According to DFT (PBEsol), Al1 F1 Se1 (space group C2/m) (remark: doubtful: it includes the strain energy of another functional's geometry) has an E_form of -1.86 eV atom⁻¹.
At the DFT (PBEsol) level, Cd1 Hg1 Mg1 S4 Zn1 (space group Pmm2) shows an E_form of -0.75 eV atom⁻¹.
At the r2SCAN meta-GGA level, Ru1 Ta5 (space group C2/m) shows an E_form of -0.22 eV atom⁻¹.
According to r2SCAN meta-GGA, Al2 Cu2 Se1 Te3 (space group C2) has an E_form of -0.50 eV atom⁻¹.
At the r2SCAN meta-GGA level, Al3 S4 (space group Cmmm) shows an E_form of -1.04 eV atom⁻¹.
At the HSE06 hybrid DFT level, Ba2 Br1 Cl3 (space group P-3m1) shows an E_form of -2.59 eV atom⁻¹.
According to MACE-MPA-0 (machine-learned potential), Cu1 Sb1 Se1 (space group Pmn21) has an E_form of -0.09 eV atom⁻¹.
According to DFT-LDA, Cu2 Se1 Y2 (space group P-6m2) (remark: doubtful: it includes the strain energy of another functional's geometry) has an E_form of -0.84 eV atom⁻¹.
According to mBEEF, C5 Ta1 Ti3 W1 (space group R3m) (remark: doubtful: it includes the strain energy of another functional's geometry) has an E_form of -0.69 eV atom⁻¹.
According to DFT (PBEsol), Co2 Hf1 Zn2 Zr1 (space group Amm2) has an E_form of -0.40 eV atom⁻¹.
According to r2SCAN meta-GGA, Y2Sc3GaN6 (space group Pm) has an E_form of -1.73 eV atom⁻¹.
According to r2SCAN meta-GGA, Hf1 Nb3 Pt4 Si4 (space group Pm) has an E_form of -0.94 eV atom⁻¹.
According to mBEEF, Ba1 O6 Pb1 Ta2 (space group P4/mmm) has an E_form of -2.58 eV atom⁻¹.
At the r2SCAN meta-GGA level, Cl1 Cu3 I2 (space group Imm2) shows an E_form of -0.38 eV atom⁻¹.
At the DFT-LDA level, Nb1 O4 Sc1 (space group Cmmm) (remark: doubtful: it includes the strain energy of another functional's geometry) shows an E_form of -3.40 eV atom⁻¹.
According to MS1, Al1 C2 Nb4 Ru1 (space group P-6m2) has an E_form of -0.45 eV atom⁻¹.